Relaxed structures from a DFT study of the reaction O-H* + ZrBr4 → O-ZrBr3* + HBr (first ligand exchange) on hydroxylated monoclinic HfO2(-111), with 2.3 terminal OH and 2.3 bridging OH per nm²

They can include metastable forms, forms that only their symmetry keeps from distorting, and reference structures, such as a clean host or a free molecule. Many lattices were held, and may come from another functional. Learned potentials proposed many of the starting structures, and made any amorphous part.

A slab (4 Br, 12 H, 36 Hf, 78 O and 1 Zr atoms), relaxed in r2SCAN+rVV10 with the first 45 atoms held:
131
Lattice="11.8704 0 0 -4.9449 11.0328 0 0 0 27.5" pbc="T T F"
H 5.751 0.775 6.004
H 0.148 4.439 6
H 6.411 8.122 6.001
O 6.536 0.742 6.556
O 0.933 4.409 6.553
O 7.196 8.091 6.554
H 7.313 2.317 6.789
H 1.708 5.995 6.787
H -3.897 9.674 6.787
O 7.827 3.063 7.194
O 2.221 6.74 7.193
O -3.384 10.418 7.194
O 10.59 0.437 7.717
O 4.985 4.115 7.717
O -0.62 7.793 7.717
O 4.18 0.523 7.891
O -1.425 4.201 7.891
O 4.84 7.878 7.891
O 1.743 1.992 8.309
Hf 9.5 2.307 8.263
O 8.008 5.67 8.308
Hf 3.895 5.984 8.263
O 2.403 9.348 8.307
Hf -1.71 9.662 8.263
Hf 6.26 0.164 8.485
O 8.253 0.694 8.528
Hf 3.756 2.563 8.468
Hf 0.655 3.841 8.484
O 2.648 4.372 8.528
Hf -1.849 6.241 8.467
Hf 6.92 7.519 8.484
O -2.957 8.05 8.527
Hf 4.416 9.918 8.467
Hf 0.508 0.409 8.787
Hf 6.774 4.087 8.787
Hf 1.168 7.764 8.787
O 5.817 2.115 9.188
O 0.213 5.793 9.187
O 6.478 9.47 9.187
O -0.555 2.245 9.378
O 5.71 5.923 9.378
O 0.105 9.6 9.378
O 8.502 3.201 9.728
O 2.897 6.879 9.728
O -2.708 10.556 9.728
O 3.702 2.758 10.437
O -1.908 6.453 10.431
O 4.366 10.125 10.44
O 6.618 0.167 10.804
O 1.006 3.816 10.779
O 7.269 7.517 10.783
O 0.203 0.297 10.94
O 6.474 3.969 10.94
O 0.862 7.659 10.941
Hf 5.485 1.978 11.288
Hf -0.114 5.662 11.289
Hf 6.151 9.338 11.31
Hf -0.271 2.273 11.542
Hf 5.996 5.961 11.536
O 4.221 0.416 11.607
O -1.382 4.092 11.594
O 4.884 7.764 11.615
Hf 0.388 9.648 11.575
O 9.611 1.688 11.683
Hf 8.52 3.519 11.733
O 4.022 5.345 11.662
Hf 2.904 7.156 11.745
O -1.58 9.046 11.692
Hf -2.696 10.849 11.764
Hf 8.385 0.098 11.997
Hf 2.749 3.79 11.981
Hf -2.853 7.481 11.983
O 8.031 5.492 12.328
O 2.431 9.147 12.333
O 1.761 1.79 12.358
O 7.232 1.958 12.545
O 1.624 5.614 12.478
O -3.968 9.313 12.512
O -1.068 6.684 12.832
O 4.557 2.983 12.856
O 5.206 10.346 12.877
O -0.301 2.528 13.569
O 5.982 6.198 13.566
O 0.397 9.95 13.613
O 8.795 3.57 13.873
O 3.184 7.145 13.878
O -2.39 10.89 13.966
O 2.416 3.67 14.061
O -3.195 7.332 14.078
O 3.094 11.015 14.099
Hf 2.12 9.002 14.447
Hf 1.451 1.684 14.507
Hf 7.735 5.387 14.497
Hf 7.592 1.973 14.654
O -0.02 5.066 14.699
Hf 4.479 3.233 14.815
Hf 1.972 5.594 14.794
Hf -1.12 6.89 14.8
O 6.255 8.746 14.767
Hf -3.615 9.287 14.817
O 5.631 1.418 14.921
Hf 5.136 10.539 14.887
O 0.221 0.098 15.001
Hf -1.268 3.488 15.026
O 6.523 3.779 15.008
Hf 4.995 7.129 15.028
O 0.897 7.435 14.978
Hf -0.611 10.839 15.17
O -1.521 8.892 15.34
O 9.557 1.635 15.384
O 4.051 5.238 15.412
O 3.247 1.717 15.52
O 3.901 8.917 15.471
O -2.346 5.334 15.568
O 0.387 2.721 16.083
O 6.684 6.39 16.087
O 1.301 10.055 16.078
H 0.907 3.469 16.497
H 7.195 7.136 16.504
O 1.659 4.985 16.705
O -3.871 8.689 16.727
O 7.454 1.683 16.964
H 8.37 1.576 17.304
H 2.389 5.007 17.33
H -3.12 8.719 17.329
H 6.957 2.189 17.632
Zr 1.844 10.314 17.929
Br 4.547 10.583 17.897
Br -0.86 10.889 17.936
Br 1.813 7.99 18.816
Br 6.742 0.938 19.934

A slab (4 Br, 12 H, 36 Hf, 78 O and 1 Zr atoms), relaxed in r2SCAN+rVV10 with the first 45 atoms held:
131
Lattice="11.8704 0 0 -4.9449 11.0328 0 0 0 27.5" pbc="T T F"
H 5.751 0.775 6.004
H 0.148 4.439 6
H 6.411 8.122 6.001
O 6.536 0.742 6.556
O 0.933 4.409 6.553
O 7.196 8.091 6.554
H 7.313 2.317 6.789
H 1.708 5.995 6.787
H -3.897 9.674 6.787
O 7.827 3.063 7.194
O 2.221 6.74 7.193
O -3.384 10.418 7.194
O 10.59 0.437 7.717
O 4.985 4.115 7.717
O -0.62 7.793 7.717
O 4.18 0.523 7.891
O -1.425 4.201 7.891
O 4.84 7.878 7.891
O 1.743 1.992 8.309
Hf 9.5 2.307 8.263
O 8.008 5.67 8.308
Hf 3.895 5.984 8.263
O 2.403 9.348 8.307
Hf -1.71 9.662 8.263
Hf 6.26 0.164 8.485
O 8.253 0.694 8.528
Hf 3.756 2.563 8.468
Hf 0.655 3.841 8.484
O 2.648 4.372 8.528
Hf -1.849 6.241 8.467
Hf 6.92 7.519 8.484
O -2.957 8.05 8.527
Hf 4.416 9.918 8.467
Hf 0.508 0.409 8.787
Hf 6.774 4.087 8.787
Hf 1.168 7.764 8.787
O 5.817 2.115 9.188
O 0.213 5.793 9.187
O 6.478 9.47 9.187
O -0.555 2.245 9.378
O 5.71 5.923 9.378
O 0.105 9.6 9.378
O 8.502 3.201 9.728
O 2.897 6.879 9.728
O -2.708 10.556 9.728
O 3.706 2.767 10.437
O -1.908 6.449 10.431
O 4.363 10.123 10.439
O 6.619 0.163 10.796
O 1.006 3.825 10.781
O 7.269 7.509 10.784
O 0.203 0.297 10.939
O 6.475 3.97 10.943
O 0.863 7.657 10.937
Hf 5.49 1.979 11.293
Hf -0.114 5.66 11.29
Hf 6.148 9.338 11.307
Hf -0.271 2.279 11.538
Hf 5.998 5.959 11.546
O 4.22 0.418 11.598
O -1.386 4.093 11.6
O 4.886 7.765 11.617
Hf 0.388 9.643 11.554
O 9.615 1.685 11.679
Hf 8.514 3.505 11.747
O 4.023 5.354 11.669
Hf 2.906 7.163 11.746
O -1.585 9.042 11.683
Hf -2.699 10.851 11.753
Hf 8.377 0.106 11.995
Hf 2.754 3.796 11.982
Hf -2.853 7.475 11.981
O 1.765 1.797 12.346
O 8.029 5.481 12.344
O 2.427 9.148 12.337
O 7.231 1.948 12.549
O 1.63 5.626 12.486
O -3.971 9.307 12.506
O -1.065 6.684 12.832
O 4.558 2.995 12.856
O 5.206 10.35 12.869
O -0.291 2.545 13.562
O 5.98 6.202 13.582
O 0.386 9.942 13.581
O 8.789 3.544 13.899
O 3.198 7.184 13.901
O -2.391 10.885 13.927
O 2.421 3.676 14.063
O -3.188 7.33 14.077
O 3.089 11.009 14.091
Hf 1.454 1.695 14.492
Hf 7.729 5.369 14.509
Hf 2.126 9.018 14.458
Hf 7.592 1.931 14.729
O -0.017 5.072 14.708
O 5.606 1.399 14.85
Hf 4.486 3.228 14.818
Hf 1.979 5.604 14.797
Hf -1.116 6.888 14.797
O 6.253 8.749 14.765
Hf -3.617 9.285 14.787
Hf 5.149 10.565 14.871
O 0.245 0.098 14.953
Hf -1.265 3.485 15.026
O 6.527 3.757 15.039
Hf 4.997 7.149 15.047
O 0.895 7.44 14.962
Hf -0.629 10.832 15.09
O 9.616 1.613 15.384
O 4.055 5.247 15.406
O -1.538 8.911 15.367
O 3.242 1.704 15.517
O 3.897 8.992 15.533
O -2.345 5.337 15.566
O 1.142 10.015 16.044
O 0.401 2.718 16.076
O 6.685 6.394 16.094
H 0.92 3.464 16.491
H 7.201 7.136 16.508
O 1.665 4.994 16.706
O -3.868 8.707 16.718
O 7.422 1.209 16.807
H 2.401 5.021 17.325
H -3.086 8.704 17.279
H 8.111 1.594 17.369
Zr 1.586 10.621 17.831
Br 5.819 10.42 17.891
Br 4.033 0.077 18.143
Br 2.235 8.313 18.645
H 4.696 11.028 18.604
Br 7.837 0.779 19.82

A slab (4 Br, 12 H, 36 Hf, 78 O and 1 Zr atoms), relaxed in r2SCAN+rVV10 with the first 45 atoms held:
131
Lattice="11.8704 0 0 -4.9449 11.0328 0 0 0 27.5" pbc="T T F"
H 5.751 0.775 6.004
H 0.148 4.439 6
H 6.411 8.122 6.001
O 6.536 0.742 6.556
O 0.933 4.409 6.553
O 7.196 8.091 6.554
H 7.313 2.317 6.789
H 1.708 5.995 6.787
H -3.897 9.674 6.787
O 7.827 3.063 7.194
O 2.221 6.74 7.193
O -3.384 10.418 7.194
O 10.59 0.437 7.717
O 4.985 4.115 7.717
O -0.62 7.793 7.717
O 4.18 0.523 7.891
O -1.425 4.201 7.891
O 4.84 7.878 7.891
O 1.743 1.992 8.309
Hf 9.5 2.307 8.263
O 8.008 5.67 8.308
Hf 3.895 5.984 8.263
O 2.403 9.348 8.307
Hf -1.71 9.662 8.263
Hf 6.26 0.164 8.485
O 8.253 0.694 8.528
Hf 3.756 2.563 8.468
Hf 0.655 3.841 8.484
O 2.648 4.372 8.528
Hf -1.849 6.241 8.467
Hf 6.92 7.519 8.484
O -2.957 8.05 8.527
Hf 4.416 9.918 8.467
Hf 0.508 0.409 8.787
Hf 6.774 4.087 8.787
Hf 1.168 7.764 8.787
O 5.817 2.115 9.188
O 0.213 5.793 9.187
O 6.478 9.47 9.187
O -0.555 2.245 9.378
O 5.71 5.923 9.378
O 0.105 9.6 9.378
O 8.502 3.201 9.728
O 2.897 6.879 9.728
O -2.708 10.556 9.728
O 3.699 2.771 10.446
O -1.897 6.43 10.424
O 4.352 10.115 10.435
O 6.609 0.152 10.792
O 1.013 3.826 10.794
O 7.264 7.517 10.778
O 0.203 0.3 10.939
O 6.469 3.974 10.945
O 0.867 7.647 10.933
Hf 5.489 1.992 11.315
Hf -0.096 5.643 11.287
Hf 6.136 9.336 11.283
Hf 0.39 9.63 11.532
O 4.223 0.417 11.615
Hf -0.276 2.288 11.566
O -1.384 4.092 11.624
Hf 5.989 5.959 11.566
O 4.884 7.763 11.626
O -1.599 9.047 11.646
O 9.618 1.676 11.672
Hf 8.51 3.476 11.748
O 4.025 5.356 11.681
Hf -2.7 10.871 11.737
Hf 2.908 7.162 11.759
Hf -2.841 7.476 11.93
Hf 8.347 0.119 11.993
Hf 2.771 3.786 12.014
O 8.056 5.477 12.299
O 2.421 9.138 12.35
O 1.748 1.804 12.356
O 7.234 1.955 12.523
O 1.645 5.62 12.513
O -3.989 9.313 12.51
O -1.037 6.708 12.8
O 5.204 10.343 12.842
O 4.561 3.003 12.887
O -0.322 2.542 13.599
O 6.012 6.204 13.604
O 0.345 9.853 13.56
O -2.426 10.858 13.864
O 8.731 3.539 13.952
O 3.215 7.192 13.953
O -3.184 7.354 14.014
O 2.409 3.623 14.111
O 3.043 11.007 14.06
Hf 7.784 5.4 14.413
Hf 1.405 1.678 14.498
Hf 2.116 9.039 14.502
O 0 5.061 14.731
Hf -3.619 9.294 14.669
O 5.602 1.397 14.758
Hf 1.994 5.578 14.826
Hf -1.066 6.923 14.75
O 6.28 8.713 14.83
Hf 5.139 10.563 14.801
Hf 7.617 1.89 14.879
Hf 4.428 3.143 14.901
O 0.251 0.051 15.02
O 0.921 7.432 15.004
Hf -0.61 10.814 15.022
Hf -1.303 3.507 15.118
Hf 4.963 7.172 15.126
O 9.682 1.505 15.282
O 4.131 5.173 15.297
O 6.55 3.797 15.362
O -2.301 5.453 15.43
O -1.628 8.938 15.41
O 3.203 1.566 15.514
O 3.907 9.06 15.517
O 0.396 2.707 16.096
O 6.829 6.305 16.089
O 1.019 10.015 16.065
H 0.926 3.434 16.525
H 1.576 10.751 16.495
O 7.328 1.022 16.689
O 1.731 4.966 16.719
H 7.5 7.766 16.781
O 8.005 8.619 16.8
Zr 6.38 4.845 17.336
H 2.463 4.997 17.347
H -3.029 8.453 17.253
H 7.985 1.112 17.385
Br 8.89 3.572 17.554
Br 4.45 6.897 17.802
Br 4.566 3.059 17.863
Br 7.129 5.579 19.65

A slab (4 Br, 12 H, 36 Hf, 78 O and 1 Zr atoms), relaxed in r2SCAN+rVV10 with the first 45 atoms held:
131
Lattice="11.8704 0 0 -4.9449 11.0328 0 0 0 27.5" pbc="T T F"
H 5.751 0.775 6.004
H 0.148 4.439 6
H 6.411 8.122 6.001
O 6.536 0.742 6.556
O 0.933 4.409 6.553
O 7.196 8.091 6.554
H 7.313 2.317 6.789
H 1.708 5.995 6.787
H -3.897 9.674 6.787
O 7.827 3.063 7.194
O 2.221 6.74 7.193
O -3.384 10.418 7.194
O 10.59 0.437 7.717
O 4.985 4.115 7.717
O -0.62 7.793 7.717
O 4.18 0.523 7.891
O -1.425 4.201 7.891
O 4.84 7.878 7.891
O 1.743 1.992 8.309
Hf 9.5 2.307 8.263
O 8.008 5.67 8.308
Hf 3.895 5.984 8.263
O 2.403 9.348 8.307
Hf -1.71 9.662 8.263
Hf 6.26 0.164 8.485
O 8.253 0.694 8.528
Hf 3.756 2.563 8.468
Hf 0.655 3.841 8.484
O 2.648 4.372 8.528
Hf -1.849 6.241 8.467
Hf 6.92 7.519 8.484
O -2.957 8.05 8.527
Hf 4.416 9.918 8.467
Hf 0.508 0.409 8.787
Hf 6.774 4.087 8.787
Hf 1.168 7.764 8.787
O 5.817 2.115 9.188
O 0.213 5.793 9.187
O 6.478 9.47 9.187
O -0.555 2.245 9.378
O 5.71 5.923 9.378
O 0.105 9.6 9.378
O 8.502 3.201 9.728
O 2.897 6.879 9.728
O -2.708 10.556 9.728
O 3.708 2.787 10.427
O -1.902 6.47 10.44
O 4.373 10.133 10.446
O 6.632 0.142 10.789
O 1.002 3.84 10.769
O 7.277 7.524 10.81
O 0.207 0.29 10.947
O 6.473 3.987 10.943
O 0.861 7.656 10.941
Hf 5.503 1.98 11.286
Hf -0.126 5.663 11.307
Hf 6.136 9.345 11.32
Hf -0.265 2.285 11.528
Hf 0.399 9.642 11.532
O 4.221 0.42 11.556
O -1.393 4.091 11.581
Hf 5.996 5.981 11.566
O 4.873 7.763 11.589
O 9.639 1.663 11.702
Hf 8.509 3.479 11.74
O 4.032 5.368 11.708
O -1.589 9.048 11.699
Hf -2.69 10.873 11.731
Hf 2.9 7.167 11.755
Hf 8.384 0.094 12.026
Hf 2.75 3.805 11.968
Hf -2.829 7.467 12.004
O 1.772 1.819 12.309
O 8.032 5.479 12.339
O 2.432 9.141 12.355
O 7.236 1.941 12.491
O 1.62 5.623 12.494
O -3.969 9.303 12.553
O 4.543 3.002 12.826
O -1.084 6.66 12.89
O 5.21 10.247 12.933
O -0.247 2.614 13.536
O 0.413 9.971 13.541
O 6.046 6.356 13.625
O 8.78 3.513 13.866
O 3.17 7.166 13.925
O -2.359 10.961 13.866
O 8.032 0.017 14.105
O 2.42 3.664 14.061
O -3.196 7.347 14.143
Hf 7.764 5.345 14.441
Hf 1.473 1.722 14.467
Hf 2.108 9.049 14.484
O 0.23 0.102 14.738
O 5.606 1.435 14.716
Hf -3.524 9.37 14.677
Hf 7.588 1.953 14.788
Hf 4.481 3.22 14.785
O -0.007 5.095 14.779
Hf 1.961 5.604 14.811
Hf -1.135 6.89 14.902
Hf -1.255 3.482 15.012
O 6.508 3.814 15.018
O 0.885 7.468 15.002
Hf 5.148 10.666 14.967
Hf -0.57 10.885 15.016
Hf 4.902 7.125 15.109
O -1.53 8.985 15.239
O 4.085 5.219 15.318
O 9.662 1.625 15.351
O 6.456 8.66 15.41
O 3.953 9.012 15.353
O 9.518 5.24 15.47
O 3.268 1.682 15.553
O 0.416 2.697 16.058
O 1.081 10.098 16.073
O 6.801 6.296 16.241
H 0.937 3.412 16.512
H 1.604 10.843 16.486
O 7.324 1.343 16.705
O 1.749 4.979 16.716
H 6.538 5.552 16.805
O -3.487 9.669 16.81
H -2.62 9.428 17.176
H 8.083 1.247 17.291
H 2.491 5.036 17.327
Zr 7.031 8.221 17.481
Br 5.554 10.605 17.7
Br -2.304 7.105 17.789
Br 4.439 7.191 17.816
Br 7.05 8.283 20.004

A slab (4 Br, 12 H, 36 Hf, 78 O and 1 Zr atoms), relaxed in r2SCAN+rVV10 with the first 45 atoms held:
131
Lattice="11.8704 0 0 -4.9449 11.0328 0 0 0 27.5" pbc="T T F"
H 5.751 0.775 6.004
H 0.148 4.439 6
H 6.411 8.122 6.001
O 6.536 0.742 6.556
O 0.933 4.409 6.553
O 7.196 8.091 6.554
H 7.313 2.317 6.789
H 1.708 5.995 6.787
H -3.897 9.674 6.787
O 7.827 3.063 7.194
O 2.221 6.74 7.193
O -3.384 10.418 7.194
O 10.59 0.437 7.717
O 4.985 4.115 7.717
O -0.62 7.793 7.717
O 4.18 0.523 7.891
O -1.425 4.201 7.891
O 4.84 7.878 7.891
O 1.743 1.992 8.309
Hf 9.5 2.307 8.263
O 8.008 5.67 8.308
Hf 3.895 5.984 8.263
O 2.403 9.348 8.307
Hf -1.71 9.662 8.263
Hf 6.26 0.164 8.485
O 8.253 0.694 8.528
Hf 3.756 2.563 8.468
Hf 0.655 3.841 8.484
O 2.648 4.372 8.528
Hf -1.849 6.241 8.467
Hf 6.92 7.519 8.484
O -2.957 8.05 8.527
Hf 4.416 9.918 8.467
Hf 0.508 0.409 8.787
Hf 6.774 4.087 8.787
Hf 1.168 7.764 8.787
O 5.817 2.116 9.188
O 0.213 5.793 9.187
O 6.478 9.47 9.187
O -0.556 2.245 9.378
O 5.71 5.923 9.378
O 0.104 9.6 9.378
O 8.502 3.201 9.728
O 2.897 6.879 9.728
O -2.708 10.556 9.728
O 3.702 2.773 10.444
O -1.903 6.427 10.425
O 4.348 10.105 10.433
O 6.611 0.142 10.793
O 1.011 3.826 10.795
O 7.261 7.511 10.777
O 0.209 0.304 10.944
O 6.473 3.977 10.941
O 0.865 7.645 10.931
Hf 5.491 1.989 11.307
Hf -0.1 5.643 11.29
Hf 6.138 9.333 11.28
Hf 0.389 9.623 11.532
O 4.229 0.413 11.614
Hf -0.276 2.292 11.582
O -1.386 4.093 11.628
Hf 5.992 5.955 11.564
O 4.884 7.762 11.65
O -1.598 9.041 11.638
O 9.617 1.681 11.671
O 4.023 5.353 11.665
Hf -2.696 10.869 11.733
Hf 8.511 3.485 11.755
Hf 2.905 7.147 11.758
Hf -2.842 7.471 11.933
Hf 8.351 0.124 11.985
Hf 2.769 3.794 12.011
O 8.046 5.482 12.321
O 1.775 1.813 12.353
O 2.426 9.114 12.363
O 7.237 1.961 12.509
O 1.634 5.618 12.508
O -3.988 9.306 12.503
O -1.044 6.703 12.811
O 5.207 10.355 12.823
O 4.574 3.009 12.876
O -0.301 2.542 13.604
O 5.974 6.172 13.602
O 0.343 9.835 13.562
O -2.415 10.83 13.848
O 8.72 3.553 13.978
O 3.208 7.116 13.988
O -3.187 7.355 14.021
O 3.028 11.004 14.044
O 2.474 3.68 14.128
Hf 1.398 1.671 14.477
Hf 7.77 5.404 14.45
Hf 2.113 9.032 14.497
O 5.608 1.382 14.734
Hf -3.609 9.295 14.668
O -0.012 5.076 14.755
Hf -1.093 6.921 14.766
O 6.283 8.73 14.782
Hf 5.145 10.584 14.773
Hf 7.627 1.889 14.859
Hf 4.438 3.088 14.882
Hf 1.939 5.578 14.88
O 0.261 0.047 15.01
O 0.902 7.443 15.018
Hf -0.608 10.797 15.021
Hf 4.982 7.225 15.086
O 9.685 1.504 15.197
Hf -1.31 3.505 15.205
O 6.543 3.792 15.401
O -1.623 8.939 15.426
O 3.211 1.538 15.463
O 4.27 5.131 15.549
O -2.329 5.462 15.468
O 3.915 9.076 15.471
O 0.49 2.693 16.045
O 6.769 6.352 16.06
O 1.055 10.043 16.065
H 1.601 10.767 16.505
H 0.968 3.368 16.583
O 7.385 1.125 16.698
H 7.489 7.716 16.739
O 1.734 4.998 16.767
O 7.979 8.585 16.778
Zr 5.837 4.932 17.13
H -3.074 8.439 17.27
H 8.048 1.305 17.376
H 2.419 5.072 17.44
Br 9.645 3.375 17.662
Br 4.307 7.09 17.804
Br 4.505 2.814 17.862
Br 7 5.265 19.343

A slab (3 Br, 11 H, 36 Hf, 78 O and 1 Zr atoms), relaxed in r2SCAN+rVV10 with the first 45 atoms held:
129
Lattice="11.8704 0 0 -4.9449 11.0328 0 0 0 27.5" pbc="T T F"
H 5.751 0.775 6.004
H 0.148 4.439 6
H 6.411 8.122 6.001
O 6.536 0.742 6.556
O 0.933 4.409 6.553
O 7.196 8.091 6.554
H 7.313 2.317 6.789
H 1.708 5.995 6.787
H -3.897 9.674 6.787
O 7.827 3.063 7.194
O 2.221 6.74 7.193
O -3.384 10.418 7.194
O 10.59 0.437 7.717
O 4.985 4.115 7.717
O -0.62 7.793 7.717
O 4.18 0.523 7.891
O -1.425 4.201 7.891
O 4.84 7.878 7.891
O 1.743 1.992 8.309
Hf 9.5 2.307 8.263
O 8.008 5.67 8.308
Hf 3.895 5.984 8.263
O 2.403 9.348 8.307
Hf -1.71 9.662 8.263
Hf 6.26 0.164 8.485
O 8.253 0.694 8.528
Hf 3.756 2.563 8.468
Hf 0.655 3.841 8.484
O 2.648 4.372 8.528
Hf -1.849 6.241 8.467
Hf 6.92 7.519 8.484
O -2.957 8.05 8.527
Hf 4.416 9.918 8.467
Hf 0.508 0.409 8.787
Hf 6.774 4.087 8.787
Hf 1.168 7.764 8.787
O 5.817 2.115 9.188
O 0.213 5.793 9.187
O 6.478 9.47 9.187
O -0.555 2.245 9.378
O 5.71 5.923 9.378
O 0.105 9.6 9.378
O 8.502 3.201 9.728
O 2.897 6.879 9.728
O -2.708 10.556 9.728
O 3.701 2.755 10.431
O -1.897 6.457 10.437
O 4.357 10.128 10.434
O 6.608 0.152 10.789
O 1.008 3.846 10.782
O 7.279 7.51 10.793
O 0.192 0.289 10.93
O 6.47 3.973 10.939
O 0.868 7.658 10.945
Hf 5.492 1.98 11.303
Hf -0.118 5.659 11.289
Hf 6.153 9.343 11.297
Hf -0.284 2.286 11.513
Hf 6.002 5.957 11.537
O 4.227 0.404 11.62
O -1.39 4.09 11.58
O 4.884 7.773 11.598
Hf 0.392 9.641 11.586
O 9.62 1.682 11.677
O 4.014 5.371 11.671
Hf 2.907 7.195 11.742
O -1.575 9.024 11.696
Hf -2.683 10.83 11.743
Hf 8.506 3.486 11.762
Hf 8.348 0.121 11.993
Hf 2.775 3.801 11.96
Hf -2.848 7.461 11.998
O 1.745 1.783 12.288
O 8.046 5.463 12.342
O 2.417 9.171 12.348
O 7.224 1.945 12.52
O 1.624 5.646 12.527
O -3.953 9.314 12.508
O 4.544 2.989 12.849
O 5.183 10.359 12.835
O -1.053 6.639 12.867
O 6 6.221 13.547
O -0.289 2.591 13.555
O 0.372 9.884 13.644
O 8.83 3.515 13.938
O 3.183 7.236 13.88
O 2.408 3.677 14.012
O -2.357 10.93 13.962
O -3.192 7.313 14.078
O 3.058 11.011 14.105
Hf 1.411 1.664 14.373
Hf 7.746 5.365 14.497
Hf 2.124 9.033 14.505
Hf 1.987 5.601 14.709
O 6.266 8.746 14.679
Hf 7.579 1.923 14.838
Hf 4.508 3.284 14.838
Hf -1.111 6.857 14.833
Hf -3.606 9.272 14.807
Hf 5.146 10.556 14.802
O 0.236 0.07 14.907
O 5.495 1.404 14.884
O 6.505 3.778 14.897
O 0.029 5.03 14.875
Hf 5.017 7.177 14.999
O 0.924 7.406 15.039
Hf -1.261 3.426 15.088
Hf -0.628 10.79 15.188
O 9.689 1.535 15.347
O 4.029 5.316 15.297
O -1.538 8.845 15.333
O 3.064 1.882 15.611
O -2.337 5.312 15.575
O 3.934 9.003 15.56
O 0.493 2.572 16.095
O 6.661 6.379 16.061
O 1.132 10.014 16.126
H 7.177 7.12 16.493
H 1.644 10.665 16.64
O 7.901 8.633 16.688
O 7.452 1.63 16.791
O 1.991 4.721 16.783
H 2.801 5.088 17.176
H 6.683 1.919 17.3
Zr 2.047 2.67 17.326
H -3.296 8.771 17.363
Br 4.649 3.403 17.818
Br -1.884 11.013 17.756
Br 1 2.58 19.612

A slab (3 Br, 11 H, 36 Hf, 78 O and 1 Zr atoms), relaxed in r2SCAN+rVV10 with the first 45 atoms held:
129
Lattice="11.8704 0 0 -4.9449 11.0328 0 0 0 27.5" pbc="T T F"
H 5.751 0.775 6.004
H 0.148 4.439 6
H 6.411 8.122 6.001
O 6.536 0.742 6.556
O 0.933 4.409 6.553
O 7.196 8.091 6.554
H 7.313 2.317 6.789
H 1.708 5.995 6.787
H -3.897 9.674 6.787
O 7.827 3.063 7.194
O 2.221 6.74 7.193
O -3.384 10.418 7.194
O 10.59 0.437 7.717
O 4.985 4.115 7.717
O -0.62 7.793 7.717
O 4.18 0.523 7.891
O -1.425 4.201 7.891
O 4.84 7.878 7.891
O 1.743 1.992 8.309
Hf 9.5 2.307 8.263
O 8.008 5.67 8.308
Hf 3.895 5.984 8.263
O 2.403 9.348 8.307
Hf -1.71 9.662 8.263
Hf 6.26 0.164 8.485
O 8.253 0.694 8.528
Hf 3.756 2.563 8.468
Hf 0.655 3.841 8.484
O 2.648 4.372 8.528
Hf -1.849 6.241 8.467
Hf 6.92 7.519 8.484
O -2.957 8.05 8.527
Hf 4.416 9.918 8.467
Hf 0.508 0.409 8.787
Hf 6.774 4.087 8.787
Hf 1.168 7.764 8.787
O 5.817 2.115 9.188
O 0.213 5.793 9.187
O 6.478 9.47 9.187
O -0.555 2.245 9.378
O 5.71 5.923 9.378
O 0.105 9.6 9.378
O 8.502 3.201 9.728
O 2.897 6.879 9.728
O -2.708 10.556 9.728
O 3.702 2.757 10.433
O -1.899 6.454 10.437
O 4.356 10.119 10.433
O 6.605 0.155 10.787
O 1.008 3.845 10.784
O 7.278 7.507 10.794
O 0.193 0.288 10.93
O 6.471 3.971 10.94
O 0.866 7.657 10.944
Hf 5.488 1.982 11.306
Hf -0.117 5.659 11.289
Hf 6.154 9.34 11.297
Hf -0.283 2.285 11.511
Hf 6 5.955 11.538
O 4.225 0.406 11.62
O -1.388 4.09 11.587
O 4.885 7.773 11.608
Hf 0.39 9.641 11.585
O 9.618 1.681 11.666
O 4.013 5.374 11.668
Hf 2.905 7.197 11.745
O -1.577 9.023 11.692
Hf -2.684 10.83 11.744
Hf 8.508 3.485 11.761
Hf 8.349 0.118 11.983
Hf 2.777 3.802 11.965
Hf -2.849 7.46 11.998
O 1.745 1.784 12.288
O 8.045 5.46 12.346
O 2.414 9.172 12.349
O 7.224 1.943 12.526
O 1.624 5.647 12.526
O -3.954 9.311 12.508
O 5.19 10.366 12.83
O 4.55 3 12.856
O -1.055 6.643 12.866
O -0.303 2.568 13.554
O 5.995 6.206 13.551
O 0.364 9.885 13.638
O 8.826 3.5 13.935
O 3.176 7.238 13.886
O 2.404 3.675 14.015
O -2.366 10.925 13.96
O -3.197 7.309 14.08
O 3.073 11.015 14.086
Hf 1.411 1.661 14.373
Hf 7.742 5.359 14.501
Hf 2.109 9.04 14.515
Hf 1.985 5.601 14.713
O 6.257 8.748 14.667
Hf 7.561 1.908 14.824
Hf -1.115 6.857 14.831
Hf -3.611 9.272 14.805
Hf 5.144 10.556 14.796
O 0.228 0.07 14.915
O 5.498 1.401 14.861
Hf 4.508 3.282 14.855
O 6.516 3.766 14.946
O 0.023 5.031 14.86
Hf 5.012 7.176 14.995
O 0.918 7.407 15.043
Hf -1.258 3.428 15.081
Hf -0.629 10.788 15.197
O 4.029 5.316 15.295
O -1.545 8.844 15.33
O 9.667 1.556 15.416
O 3.068 1.876 15.605
O -2.341 5.306 15.575
O 3.933 9.012 15.557
O 0.495 2.577 16.083
O 6.657 6.382 16.057
O 1.119 10.029 16.118
H 7.173 7.127 16.487
H 1.615 10.774 16.555
O 7.337 1.285 16.729
O 7.887 8.626 16.682
O 1.975 4.731 16.776
H 2.788 5.087 17.175
H 8.111 1.264 17.3
Zr 2.049 2.673 17.328
H -3.317 8.77 17.364
Br -1.938 11.006 17.747
Br 4.614 3.396 17.815
Br 0.924 2.58 19.582
